Simulation summary

When the gas-phase ion-pair formation e⁻ + ZnMe(nPr) → ZnMe⁻ + nPr⁺ (rearranged) + e⁻ is calculated with CCSD(T)//ωB97X-D3(BJ) (remark: not checked against measurements), the 0 K thermochemical threshold energy is 9.49 eV.
When the 24 Zn atoms in amorphous In-Ga-Zn oxide (In:Ga:Zn = 3:1:2) (defect-free, quenched sample 2) is calculated with r2SCAN with semicore states (remark: such values missed their lab check; a learned potential made the glass), the all-site mean magnitude of C_Q (eQV_zz/h) for ⁶⁷Zn is 20.2 MHz, the mean abs(C_Q) of ⁶⁷Zn (20 sites, Zn–O CN = 4) is 20.0 MHz and the mean abs(C_Q) of ⁶⁷Zn (4 sites, Zn–O CN = 5) is 21.2 MHz.
When a C atom (in C7H11NZr; bonded to 3 H and N; one of 2 alike) of the adsorbed product of the step O-H* + O-Zr(C5H5)(NMe2)2* → (O)2Zr(C5H5)(NMe2)* + HNMe2 (earlier: ZrCp(NMe2)3 binds at O-H and loses NMe2 as HNMe2) on a-SiO2 (4.1 OH/nm²) (adsorbed at a surface density of 0.69 × 10¹⁴ per cm²) is calculated with PBEsol ΔSCF on r2SCAN+rVV10 geometries (remark: not checked against measurements; one small patch, and a learned potential made the glass; the surface is metastable, as it has a lower form; the product may have lower forms), the XPS chemical shift of C 1s relative to carbon bonded to 3 H and N in gaseous cyclopentadienyl tris(dimethylamino)zirconium is 0.36 eV.
We ran hybrid DFT (HSE06) on boron at an interstitial site (B_i) in monoclinic YAl3N4 (space group No. 8) (chemically ordered alloy) (remark: a lower state may be missing; a charge may not be stable; the host's gap may be too narrow; this method missed its lab check) and found that its donor level (+/0) above E_v is 3.13 eV, its donor level (+/0) below E_c is 0.61 eV, its acceptor level (0/-) above E_v is 3.19 eV and its acceptor level (0/-) below E_c is 0.55 eV.
When substitutional platinum on the zinc site (Pt_Zn) in zincite (ZnO) is calculated with hybrid DFT (HSE06), the zero-phonon energy for electron capture at a centre of charge +2 is 1.81 eV, the d_FC (electron capture, initial charge state +2) is 0.99 eV, the mean phonon energy ħω for electron capture at q = +2 is 60 meV, the classical barrier for nonradiative electron capture in the +2 charge state is 0.17 eV, the photoluminescence peak energy for radiative recombination of a conduction-band electron with the defect in charge state +2 is 0.82 eV and the PL band width W(300 K) for electron capture by the +2 state is 0.63 eV.
We ran rev-vdW-DF2 on the reaction CH3CC* → CH3C* + C* on Si-terminated Mo3Si(110) and found that its length of the breaking C-C bond at the TS is 2.10 angstrom, its ν_imag of the transition state (magnitude, slab frozen) is 393 1/cm, its Bader charge on the adsorbate in the transition state (net) is -1.97 e and its change in forward activation energy on including zero-point energy is -0.08 eV.
We ran PW6B95-D3(BJ)//ωB97X-D3(BJ) on an intermediate in the gas-phase exchange of ligands between HfCl4 and AlH(CH3)2 to give HfHCl3 and Al(CH3)2Cl (on the singlet surface, new bonds made with the old ones still present) (remark: not checked against measurements) and found that its ΔH_298 with respect to the isolated reactants is -103.4 kJ mol⁻¹.
We ran r2SCAN+rVV10 on CF2/Si(100)-(2×1) with OH and H on opposite ends of each dimer and every OH on the same side of the row (coverage 0.85 per nm², reacted: CHF2 (with H from the surface, on O)) (remark: not checked against measurements; other products may be lower) and found that its reactive chemisorption energy, gas-phase reference (negative = exothermic) is -2.85 eV.
When gadolinium-doped Hf0.5Zr0.5O2 in the polar Pca2_1 phase, Gd on 6.25% of cation sites with compensating V_O on 1.56% of O sites ((111) film with ε_xx = ε_yy = +2% in the film plane, one Hf15Zr15Gd2O63 SQS supercell, all polar units switched together via the tetragonal phase) is calculated with r2SCAN+rVV10 (remark: this method missed its lab check; the tetragonal structure is distorted; real films switch at far lower fields), the intrinsic E_c from the steepest slope of the path (forward) is 8.8 MV/cm and the theoretical intrinsic coercivity from the steepest slope of the polarization-reversal path, backward is 6.4 MV/cm.
When the reaction CCHCHCCCHO* → CCHCHCCCO* + H* on Ir(211) is calculated with harmonic transition-state theory on rev-vdW-DF2 (remark: this method missed its lab check on barriers), the base-10 logarithm of the forward reaction rate constant in s⁻¹ at 200 °C is 7.0, the base-10 logarithm of the forward reaction rate constant in s⁻¹ at 300 °C is 8.2, the base-10 logarithm of the forward reaction rate constant in s⁻¹ at 400 °C is 9.1 and the 300 °C reverse rate constant per site at unit coverages, log10(k/s⁻¹) is 5.4.
When CsCl-type IrAl is calculated with r2SCAN + SOC (remark: not checked against measurements), the ρ₀λ figure of merit in the constant-mean-free-path approximation is 25.4 ×10⁻¹⁶ Ω m².
When the gas-phase reaction Al(CH3CH(CH2)CH3)Br2 → AlHBr2 + CH3C(CH2)CH3 is calculated with ωB97M-V//PBE0-D3(BJ) (remark: this method missed its lab check on main-group barriers), the single-step activation enthalpy at 298 K is 115.2 kJ mol⁻¹.